With r2SCAN meta-GGA, we obtain for CuZnSn (space group F-43m) a DOS(E_F) of 0.30 per eV per atom.

With r2SCAN+rVV10, we obtain for hexagonal Ba6PdSb2 (space group P-62m) a DOS(E_F) of 0.86 per eV per atom.